Computed values

compound, symmetry, case, functional, remark, result
Na2PbI4, Cmmm, -, mBJ, doubtful, hole conductivity effective mass (directional harmonic mean) 1.287 m₀
Pd2In3 intermetallic, P-3m1, -1.6% biaxial strain in the (0001) plane, PET-OMat-S (machine-learned potential), -, lowest optical phonon frequency at Γ (imaginary shown as negative) 81.05 cm^-1
Pd3Zn intermetallic, Pm-3m, -0.75% biaxial strain in the (001) plane, PET-OMAD-S (machine-learned potential), -, lowest optical phonon frequency at Γ (imaginary shown as negative) 135.5 cm^-1
copper indium manganese selenide (Cu2InMnSe4), I-42m, -, DFT (LDA), -, density of states within about 0.2 eV of the Fermi energy 0.339 states/eV per atom; degree of spin polarisation around EF 97.60 %; largest single-site spin moment (m_max) 3.805 μB
Pd8Al intermetallic, I4/mmm, -, GFN1-xTB (tight binding), -, G_VRH 21.26 GPa; Hill-averaged Young's modulus 60.66 GPa; elastic stiffness c11 176.8 GPa; elastic stiffness c12 108.2 GPa; elastic stiffness c13 131.1 GPa; elastic stiffness c33 148.6 GPa
scandium indium aluminum nitride (Sc2InAl2N5), R-3m, -1.2% biaxial strain in the (0001) plane, DFT-PBEsol, -, computed bandgap 0.74 eV
lutetium silver carbide (Lu2AgC), R-3m, -, DFT-PBEsol, -, orientationally averaged ρλ figure of merit 11.77 10⁻¹⁶ Ω m²; ab-plane ρ × λ 10.46 10⁻¹⁶ Ω m²; ρλ product along [001] 15.67 10⁻¹⁶ Ω m²; Poisson's ratio (Voigt–Reuss–Hill average) 0.295; aggregate compressional wave velocity VP 3.701 km/s; transverse acoustic velocity vT in polycrystalline form 1.994 km/s
zinc hafnium fluoride (ZnHfF6), R-3, -, PET-MAD-S 1.6 (machine-learned potential), -, lowest optical phonon frequency at Γ (imaginary shown as negative) 89.91 cm^-1
Y2TaNbSi2, P-4m2, -, DFT-r2SCAN, -, volume per atom 20.7 A^3/atom
CaGe2Zn2, I4/mmm, on the lattice of CaCu2Zn2, vdW-DF2, -, density of states within about 0.2 eV of the Fermi energy 0.402 states/eV per atom
vanadium iridium germanide (VIrGe), F-43m, -, DFT-r2SCAN, without LO-TO splitting, highest-frequency Γ mode without LO–TO splitting 239 cm^-1
LaNiO2, P4/mmm, -, DFT-HSE06, -, density of states within about 0.2 eV of the Fermi energy 0.061 states/eV per atom; degree of spin polarisation around EF 65.74 %; largest single-site spin moment (m_max) 1.012 μB